ordered Al₂Mg₀.₅Zn₀.₅O₄ (F4̄3m), (111) biaxial strain, ε = +1% / rigid-ion Morse (force field) / energy relative to the unstrained cell 2.427 meV/atom / mean in-plane stress, positive in tension 4.117 GPa
MoB (I41/amd) / DFT-PBEsol / density of states within about 0.2 eV of the Fermi level 0.333 states/eV per atom
Ta3AlC2 (P63/mmc), +2% biaxial strain in the (0001) plane / DFT-PBE / density of states within about 0.4 eV of the Fermi level 0.261 states/eV per atom
FeCoMn₂ (F4̄3m), (111) biaxial strain, ε = -2% / DFT-PBE / volume 11 Å³ per atom
ordered K₀.₅Li₀.₅Se (P6₃/mmc) / HSE06@PBE / computed band gap 1.6 eV
CuAuGa₂Se₄ (I4̄) / DFT-PBEsol / computed band gap 0.0 eV
tetragonal perovskite potassium niobium oxide, (001) biaxial strain, ε = +1.5% / DFT (LDA) / energy relative to the unstrained cell 7.020 meV/atom / mean in-plane stress, positive in tension 6.216 GPa
ordered Sn₀.₂₅Ge₀.₇₅Te (Pm) / DFT-PBEsol (remark: doubtful: the gap is so narrow that the bands may be crossed or inverted) / computed smallest direct gap 0.406 eV
LaCd₂Ge₂ (P3̄m1) / DFT-PBE / formation energy -0.4 eV per atom
ordered In₀.₅Ga₀.₅N (P3m1), uniaxially strained by +1.2% along [0001] / DFT-PBEsol / energy relative to the unstrained cell 1.496 meV/atom / uniaxial stress, positive in tension 3.170 GPa
ZnSiCl6, sheet / HSE06@PBE / computed smallest direct gap 5.362 eV
cubic caesium antimonide / DFT (LDA) / computed band gap 0.9 eV; vs measured: band gap 1.6 eV (DO3)